When CoSn intermetallic (space group P6<sub>3</sub>/mmc, hexagonal) is calculated with WC, the density of states within about 0.2 eV of the Fermi level is 0.980 states/eV per atom and the mean Fermi velocity is 3.191 10⁵ m/s.